Cs2Cu6S2TeSe (Cm) by HSE (remark: doubtful: it relaxed to a cell whose proportions differ from the given one's by over 8%) => alloy formation enthalpy from the P3m1 parent compounds CsCu3SSe and CsCu3STe 1.851 meV atom⁻¹